According to r2SCAN+U, Fe3WO6 (Pa-3) has a gain of a non-collinear order over the lowest collinear one of 0.8 meV per magnetic atom, a gain of a non-collinear order with the crystal held of 1.0 meV per magnetic atom, a gain of a non-coplanar order over the lowest flat or collinear one of 0.0 meV per magnetic atom, a gain of the lowest order found, collinear or not, over the try's own of 0.8 meV per magnetic atom, an angle between the nearest spins that lie on no one line of 85 ° and a net moment per magnetic atom with spins free to turn of 0.00 μB.

According to DFT-r2SCAN, Mn2Rh3O8H (Cm, #8) has a gain of a non-collinear order over the lowest collinear one of 21.2 meV per magnetic atom, a gain of a non-collinear order with the crystal held of 20.0 meV per magnetic atom, a gain of a non-coplanar order over the lowest flat or collinear one of 0.0 meV per magnetic atom, a gain of the lowest order found, collinear or not, over the try's own of 21.2 meV per magnetic atom, an angle between the nearest spins that lie on no one line of 121 ° and a net moment per magnetic atom with spins free to turn of 0.00 μB.

At the r2SCAN+U level, In3Fe5O12 (P-31m, #162) shows a gain of a non-collinear order over the lowest collinear one of 6.1 meV per magnetic atom, a gain of a non-collinear order with the crystal held of 8.1 meV per magnetic atom, a gain of a non-coplanar order over the lowest flat or collinear one of 0.0 meV per magnetic atom, a gain of the lowest order found, collinear or not, over the try's own of 6.1 meV per magnetic atom, an angle between the nearest spins that lie on no one line of 119 ° and a lead of the lowest order, collinear or not, over parallel spins of 200 meV per magnetic atom.

At the DFT (LDA) level, BaMn2Ge4As3 (Amm2) shows a gain of a non-collinear order over the lowest collinear one of 0.0 meV per magnetic atom, a gain of a non-collinear order with the crystal held of 0.0 meV per magnetic atom, a gain of a non-coplanar order over the lowest flat or collinear one of 0.0 meV per magnetic atom, a gain of the lowest order found, collinear or not, over the try's own of 0.0 meV per magnetic atom, a net moment per magnetic atom with spins free to turn of 0.00 μB and a magnetisation with spins free to turn of 0.00 T.

At the DFT-r2SCAN level, Al2Cu2NiMn (P4/mmm, #123) shows a gain of a non-collinear order over the lowest collinear one of 5.8 meV per magnetic atom, a gain of a non-collinear order with the crystal held of 5.0 meV per magnetic atom, a gain of a non-coplanar order over the lowest flat or collinear one of 0.0 meV per magnetic atom, a gain of the lowest order found, collinear or not, over the try's own of 6.8 meV per magnetic atom, an angle between the nearest spins that lie on no one line of 80 ° and a lead of the lowest order, collinear or not, over parallel spins of 22 meV per magnetic atom.

At the r2SCAN+U+rVV10 level, In5Fe6MnO18 (Pnnm, #58) shows a gain of a non-collinear order over the lowest collinear one of 10.1 meV per magnetic atom, a gain of a non-collinear order with the crystal held of 12.1 meV per magnetic atom, a gain of a non-coplanar order over the lowest flat or collinear one of 0.0 meV per magnetic atom, a gain of the lowest order found, collinear or not, over the try's own of 10.1 meV per magnetic atom, an angle between the nearest spins that lie on no one line of 128 ° and a net moment per magnetic atom with spins free to turn of 0.40 μB.

According to r2SCAN+rVV10, Ba2Hg6ScCr3Os4O24 (R-3) has a gain of a non-collinear order over the lowest collinear one of 5.9 meV per magnetic atom, a gain of a non-collinear order with the crystal held of 7.8 meV per magnetic atom, a gain of a non-coplanar order over the lowest flat or collinear one of 2.3 meV per magnetic atom, a gain of the lowest order found, collinear or not, over the try's own of 5.9 meV per magnetic atom, an angle between the nearest spins that lie on no one line of 152 ° and a net moment per magnetic atom with spins free to turn of 0.53 μB.

At the DFT-r2SCAN level, PdRu2Fe (P-6m2, #187) shows a gain of a non-collinear order over the lowest collinear one of 0.0 meV per magnetic atom, a gain of a non-collinear order with the crystal held of 0.0 meV per magnetic atom, a gain of a non-coplanar order over the lowest flat or collinear one of 0.0 meV per magnetic atom, a gain of the lowest order found, collinear or not, over the try's own of 0.0 meV per magnetic atom, a net moment per magnetic atom with spins free to turn of 0.00 μB and a magnetisation with spins free to turn of 0.00 T.

According to r2SCAN+U, Ba3Fe3O10As (P2_13, #198) has a gain of a non-collinear order over the lowest collinear one of 16.3 meV per magnetic atom, a gain of a non-collinear order with the crystal held of 22.0 meV per magnetic atom, a gain of a non-coplanar order over the lowest flat or collinear one of 0.0 meV per magnetic atom, a gain of the lowest order found, collinear or not, over the try's own of 16.3 meV per magnetic atom, an angle between the nearest spins that lie on no one line of 120 ° and a net moment per magnetic atom with spins free to turn of 0.00 μB.

At the r2SCAN+U level, Mn5Zn3O8 (P6_3mc, #186) shows a gain of a non-collinear order over the lowest collinear one of 7.5 meV per magnetic atom, a gain of a non-collinear order with the crystal held of 9.2 meV per magnetic atom, a gain of a non-coplanar order over the lowest flat or collinear one of 0.0 meV per magnetic atom, a gain of the lowest order found, collinear or not, over the try's own of 7.5 meV per magnetic atom, an angle between the nearest spins that lie on no one line of 120 ° and a net moment per magnetic atom with spins free to turn of 0.50 μB.

According to DFT-r2SCAN, Fe2Mn5S8 (Aea2, #41) has a gain of a non-collinear order over the lowest collinear one of 2.1 meV per magnetic atom, a gain of a non-collinear order with the crystal held of 1.8 meV per magnetic atom, a gain of a non-coplanar order over the lowest flat or collinear one of 0.0 meV per magnetic atom, a gain of the lowest order found, collinear or not, over the try's own of 2.1 meV per magnetic atom and a lead of the lowest order, collinear or not, over parallel spins of 344 meV per magnetic atom.

At the r2SCAN+U level, CrWO4 (I41md) shows a gain of a non-collinear order over the lowest collinear one of 0.0 meV per magnetic atom, a gain of a non-collinear order with the crystal held of 0.0 meV per magnetic atom, a gain of a non-coplanar order over the lowest flat or collinear one of 0.0 meV per magnetic atom, a gain of the lowest order found, collinear or not, over the try's own of 0.0 meV per magnetic atom, a net moment per magnetic atom with spins free to turn of 2.00 μB and a magnetisation with spins free to turn of 0.73 T.